Calculated properties

1. orthorhombic Sn3TiO8 (No. 71): r2SCAN+rVV10 density 6.35 g/cm³, energy above competing phases 26 meV/atom, cohesive energy 5.46 eV/atom
2. CaAl2Si2-type Cd2BaAs2: r²SCAN density 6.14 g/cm³, energy above competing phases -86 meV/atom, cohesive energy 2.79 eV/atom
3. triclinic BiNbO4 (bismuth niobate) (No. 2): r²SCAN density 7.36 g/cm³, energy above competing phases 8 meV/atom, cohesive energy 5.64 eV/atom [lab value: BiNbO4 (phase not stated): density 7.297 g/cm³ (from XRD lattice parameters)]
4. rhombohedral Ir2Ca3O9 (No. 167): r²SCAN density 6.45 g/cm³, energy above competing phases 150 meV/atom, cohesive energy 5.04 eV/atom
5. Cu3Au-type SnNi3: r²SCAN density 9.76 g/cm³, energy above competing phases 6 meV/atom, cohesive energy 4.43 eV/atom, states at Fermi level 0.53 per eV per atom
6. trigonal In2Te3 (indium(III) telluride) (No. 164): HSE06+D3 density 6.95 g/cm³, energy above competing phases 48 meV/atom [lab value: In2Te3 (F-43m): density 5.798 g/cm³ (X-ray)]
7. hexagonal AlCr3C2 (No. 187): r²SCAN density 5.34 g/cm³, energy above competing phases 69 meV/atom, cohesive energy 4.90 eV/atom, states at Fermi level 0.67 per eV per atom
8. orthorhombic Rh2NiTe2 (No. 72): r²SCAN density 9.93 g/cm³, energy above competing phases 32 meV/atom, cohesive energy 4.30 eV/atom, states at Fermi level 0.34 per eV per atom
9. La2Pd6Sb (C2/m): r²SCAN density 9.55 g/cm³, energy above competing phases 55 meV/atom, cohesive energy 4.70 eV/atom, states at Fermi level 0.75 per eV per atom
10. La2BiN (P4/nmm): optB86b-vdW density 7.63 g/cm³, energy above competing phases -46 meV/atom, states at Fermi level 0.12 per eV per atom
11. Hf2Zr2O (P4/mmm): GGA-PBEsol density 10.30 g/cm³, energy above competing phases 30 meV/atom, states at Fermi level 0.70 per eV per atom
12. cinnabar-type HgSe (P3221): r²SCAN density 8.34 g/cm³, energy above competing phases -155 meV/atom, cohesive energy 1.76 eV/atom [lab value: HgSe (F-43m): cohesive energy 1.82 eV per atom (298 K); HgSe (tiemannite, F-43m): density 8.266 g/cm³]
13. rhombohedral Hf4CN3 (No. 166): r²SCAN density 13.50 g/cm³, energy above competing phases 22 meV/atom, cohesive energy 7.71 eV/atom, states at Fermi level 0.26 per eV per atom
14. Sr3MoO6 (R-3): r²SCAN density 4.74 g/cm³, energy above competing phases 27 meV/atom, cohesive energy 5.65 eV/atom
15. tetragonal SnIn2S (No. 122): r²SCAN density 5.11 g/cm³, energy above competing phases 65 meV/atom, cohesive energy 3.04 eV/atom
16. Ca5Au3 (I4/mcm): r²SCAN density 5.92 g/cm³, energy above competing phases -1 meV/atom, cohesive energy 3.30 eV/atom, states at Fermi level 0.56 per eV per atom
17. orthorhombic V3GeC (No. 63): r²SCAN density 6.63 g/cm³, energy above competing phases -3 meV/atom, cohesive energy 5.64 eV/atom, states at Fermi level 0.55 per eV per atom
18. spinel Co2ZnS4: r2SCAN+rVV10 density 4.75 g/cm³, energy above competing phases 3 meV/atom, cohesive energy 4.09 eV/atom
19. hexagonal NiV3Zr2 (No. 194): r²SCAN density 6.85 g/cm³, energy above competing phases 27 meV/atom, cohesive energy 5.13 eV/atom, states at Fermi level 0.78 per eV per atom
20. tetragonal Mo5Ta3 (No. 123): r²SCAN density 12.91 g/cm³, energy above competing phases 0 meV/atom, states at Fermi level 0.50 per eV per atom
21. tetragonal Cu3RuLu2Si4 (No. 115): r²SCAN density 8.22 g/cm³, energy above competing phases 28 meV/atom, cohesive energy 5.16 eV/atom, states at Fermi level 0.27 per eV per atom
22. tetragonal Pt9Mn2Ta (No. 123): r²SCAN density 18.61 g/cm³, energy above competing phases 16 meV/atom, cohesive energy 6.08 eV/atom, states at Fermi level 0.71 per eV per atom
23. monoclinic Pd7Ca3Si4 (No. 12): r²SCAN density 6.77 g/cm³, energy above competing phases 42 meV/atom, cohesive energy 4.62 eV/atom, states at Fermi level 0.43 per eV per atom
24. orthorhombic ordered Mg0.5Zn0.5Te (No. 31): r2SCAN+rVV10 density 4.67 g/cm³, energy above competing phases 15 meV/atom, cohesive energy 2.89 eV/atom